With DFT-r2SCAN, we obtain for tetragonal MgSn2Y (I-42m, tetragonal) a small-sphere absorption in water over the 400–700 nm range of 10 μm²/μm³ and a small-sphere absorption in water over the 700–1350 nm range of 3.5 μm²/μm³.
Calculations on tetragonal Hf4In3Nb (P4/mmm, tetragonal) with DFT-r2SCAN yield a small-sphere absorption in water over the 400–700 nm range of 12 μm²/μm³ and a small-sphere absorption in water over the 700–1350 nm range of 4.4 μm²/μm³.
Calculations on YMg2Pt (Cmcm) with DFT-r2SCAN yield a small-sphere absorption in water over the 400–700 nm range of 24 μm²/μm³ and a small-sphere absorption in water over the 700–1350 nm range of 5.8 μm²/μm³.
With DFT-r2SCAN, we obtain for rhombohedral Ag6Pt7 (R-3m, rhombohedral) a small-sphere absorption in water over the 400–700 nm range of 19 μm²/μm³ and a small-sphere absorption in water over the 700–1350 nm range of 3.5 μm²/μm³.
With DFT-r2SCAN, we obtain for tetragonal CoPt3 (P4/mmm, tetragonal) a small-sphere absorption in water over the 400–700 nm range of 12 μm²/μm³ and a small-sphere absorption in water over the 700–1350 nm range of 2.6 μm²/μm³.
With r2SCAN+rVV10, we obtain for monoclinic La6PSb2Se3 (C2/m, monoclinic) a small-sphere absorption in water over the 400–700 nm range of 10 μm²/μm³ and a small-sphere absorption in water over the 700–1350 nm range of 18 μm²/μm³.
With DFT-r2SCAN, we obtain for tetragonal AuSn4Sr2Zn3 (P-4m2, tetragonal) a small-sphere absorption in water over the 400–700 nm range of 13 μm²/μm³ and a small-sphere absorption in water over the 700–1350 nm range of 6.5 μm²/μm³.
With DFT-r2SCAN, we obtain for monoclinic As2PSr (C2/m, monoclinic) a small-sphere absorption in water over the 400–700 nm range of 6.6 μm²/μm³ and a small-sphere absorption in water over the 700–1350 nm range of 1.6 μm²/μm³.
Calculations on orthorhombic CuScSe4Zr (Imma, orthorhombic) with DFT-r2SCAN yield a small-sphere absorption in water over the 400–700 nm range of 16 μm²/μm³ and a small-sphere absorption in water over the 700–1350 nm range of 1.7 μm²/μm³.
Calculations on cubic RhSr2 (Fm-3m, cubic) with DFT-r2SCAN yield a small-sphere absorption in water over the 400–700 nm range of 27 μm²/μm³ and a small-sphere absorption in water over the 700–1350 nm range of 3.5 μm²/μm³.
Calculations on orthorhombic In6ScY5 (Immm, orthorhombic) with DFT-r2SCAN yield a small-sphere absorption in water over the 400–700 nm range of 14 μm²/μm³ and a small-sphere absorption in water over the 700–1350 nm range of 3.8 μm²/μm³.
Calculations on SrAg2Al5 (Immm) with DFT-r2SCAN yield a small-sphere absorption in water over the 400–700 nm range of 10 μm²/μm³ and a small-sphere absorption in water over the 700–1350 nm range of 4.6 μm²/μm³.
Calculations on rhombohedral La3Ni7Ru2 (R-3m, rhombohedral) with DFT-r2SCAN yield a small-sphere absorption in water over the 400–700 nm range of 12 μm²/μm³ and a small-sphere absorption in water over the 700–1350 nm range of 3.2 μm²/μm³.
Calculations on Ta2NbRu (P4/mmm) with DFT-r2SCAN yield a small-sphere absorption in water over the 400–700 nm range of 12 μm²/μm³ and a small-sphere absorption in water over the 700–1350 nm range of 3.8 μm²/μm³.
With DFT-r2SCAN, we obtain for LaIr2 (Fd-3m) a small-sphere absorption in water over the 400–700 nm range of 13 μm²/μm³ and a small-sphere absorption in water over the 700–1350 nm range of 2.5 μm²/μm³.
With DFT-r2SCAN, we obtain for orthorhombic PW a small-sphere absorption in water over the 400–700 nm range of 11 μm²/μm³ and a small-sphere absorption in water over the 700–1350 nm range of 4.3 μm²/μm³.